rev-vdW-DF2 predicts that the reaction SiH3CH3* → CH3* + SiH3* on Si-terminated PtSi(011) (axes b < a < c) precovered with 3.8 CH2CHCH2 per nm² (1.58 nm² cell) (remark: not checked against measurements) has a reaction energy (each species adsorbed separately) of -0.49 eV.
r2SCAN on r2SCAN+rVV10 geometries predicts that a Ni atom (in C10H10Ni; bonded to 8 C) of reacted NiCp2 (inserted into a surface Si-Si bond) on OH/H-terminated Si(100)-(2×1) (one of each per dimer, all OH on the same side of the dimer row) (0.85 nm⁻² coverage) (remark: the surface is metastable, as it has a lower form; other products may be lower) has a Bader charge of Ni (ground state) of 0.57 e, a Bader charge of Ni (with the core hole, counting its charge) of 0.63 e and an adsorbate's gain of Bader electrons with the core hole (which overstates the charge transfer) of 0.29.
HSE06 predicts that an O atom (bonded to 3 Zr at 2.03 to 2.19 Å; 2.3 Å from the defect's centre; 1.5 Å into the amorphous ZrO2 from the interface) at an O vacancy (charge 0; 0.1 Å into the amorphous Al2O3 from the interface) in a stack of a-ZrO2 on a-Al2O3 (remark: one small model of the interface) has an intrinsic-atomic-orbital (IAO) charge of O (ground state) of -0.77 e.
rev-vdW-DF2 predicts that the band of the antisymmetric deformation of CH3 bonded to N (8 modes per cell) at the reacting site after the step Hf-O-H* + SiH(NMe2)3 → Hf-O-SiH(NMe2)2* + HNMe2 (earlier: HfCl4 binds at O-H and loses Cl as HCl, then H2O replaces the grafted group's Cl with OH, releasing HCl (three times)) on α-cristobalite SiO2(101) with 4.9 single silanols per nm² (1.6 nm² cell) (remark: not checked against measurements; the product may have lower forms) has an infrared intensity (per cell, field normal to the surface) of 18 km/mol.
harmonic transition-state theory on rev-vdW-DF2 predicts that CH3N(CH2)CH2CH2N(CH3)CH3* dissociation to CH3N(CH3)CH2CH2NCH3* + CH2* on NiAl(100)-Al (remark: this method missed its lab check on barriers; the program warned about an electronic state) has a log10 of the forward rate constant in s⁻¹ (200 °C) of 4.3, a log10 of the forward rate constant in s⁻¹ (300 °C) of 6.0, a log10 of the forward rate constant in s⁻¹ (400 °C) of 7.2 and a log10 of the backward rate constant in s⁻¹ (300 °C, per site at unit coverages) of -4.8.
ωB97M-V//r2SCAN+rVV10 gives the reaction O-H* + SiH2Cl2 → O-SiH2Cl* + HCl (first ligand exchange) on hydroxylated (001) surface of anatase TiO2, bearing 4.7 terminal OH groups per square nanometre (1.28 nm² surface cell) (remark: not checked against measurements) a reaction energy (from the separated reactants to the separated products, at the best site found) of -0.35 eV.
PBEsol ΔSCF on r2SCAN+rVV10 geometries gives an F atom (bonded to Ti; accepting an H bond from O; one of 2 alike) of intact adsorbed TiF4 on monoclinic HfO2(-111) hydroxylated to 2.3 bridged and 2.3 terminal OH groups/nm² (0.76 nm⁻² coverage) (remark: its lab check passed, but had no case like this) a core-level F 1s binding energy (from the vacuum level of the adsorbate-free surface, calibrated to one measured line) of 689.77 eV.
rev-vdW-DF2 gives MoO2Cl2(a) → MoOCl2(a) + O(a) on the Mo(321) surface with a preadsorbed aluminum density of 5.4 atoms/nm² (surface cell area 1.11 nm²) (remark: this method missed its lab check on clean surfaces' barriers; it may split as it lands) an activation barrier from the adsorbed reactant of 0.43 eV.
TASK on r2SCAN+rVV10 geometries gives a shorted capacitor of polar (Pca21) ZrO2 (001) between Ti-ended TiN(111) electrodes (8 cation planes thick, rock-salt TiN strained to fit the film, abrupt single-domain model, polarization counted from cubic fluorite, with 1 O removed for each outermost cation at its top interface, polarized toward the top interface) (remark: the same calculation in HSE06 missed its lab check; a band edge is near the Fermi level in r2SCAN+rVV10, so carriers may spill into the film; electrons in the film probably pin an interface's barrier; the film became distorted at an interface) an electron barrier (interface that the polarization points away from) of 1.01 eV, an electron barrier (interface that the polarization points toward) of -0.01 eV, a hole barrier (interface that the polarization points away from) of 4.12 eV and a hole barrier (interface that the polarization points toward) of 5.14 eV.
harmonic transition-state theory on r2SCAN+rVV10//rev-vdW-DF2 predicts that the reaction TiI4* → TiI3* + I* on Al-terminated Al3Ti(110) precovered with 3.6 CH3CH(CH2)CH3 per nm² (surface cell area 1.4 nm²) (remark: the same calculation in rev-vdW-DF2 missed its lab check on clean surfaces' barriers; it may split as it lands; may be too fast, as any rise to the separated fragments isn't counted) has a log10 of the forward rate constant in s⁻¹ (200 °C) of 5.3, a log10 of the forward rate constant in s⁻¹ (300 °C) of 6.6 and a log10 of the forward rate constant in s⁻¹ (400 °C) of 7.5.
RPBE ΔSCF on r2SCAN+rVV10 geometries gives a Br atom (bonded to 2 Ti of the surface) of adsorbed atomic Br on bare, unpassivated (001) surface of the C54 polymorph of TiSi2 (0.64 nm⁻² coverage) (remark: not checked against measurements; the thin slab distorts; the surface is metastable, as it has a lower form; includes a rearrangement of the slab; a bond of the surface opens) a core-level Br 3d5/2 binding-energy shift (relative to Br bonded to H in gaseous HBr, after adding the adsorbate-free surface's work function) of -4.54 eV.
harmonic transition-state theory on r2SCAN+rVV10//rev-vdW-DF2 gives SiH3CH3(a) → SiH2CH3(a) + H(a) on Si-terminated Mo3Si(110) predosed to a coverage of 11.1 C atoms/nm² (surface cell area 1.35 nm²) (remark: the same calculation in rev-vdW-DF2 missed its lab check on clean surfaces' barriers; the surface itself rearranges; the layer rearranges into a lower form than its reference; the layer has a lower arrangement that the search missed; counts from the reactant's rearranged layer; may include a further rebuilding of the surface) a log10 of the backward rate constant in s⁻¹ (300 °C, per site at unit coverages) of 1.8.